First-principles data

Formula & Functional & Remark & Calculated band gap Eg [eV] \\
\hline
perovskite dysprosium manganite & r2SCAN+U & 4f levels left out & 0.5 \\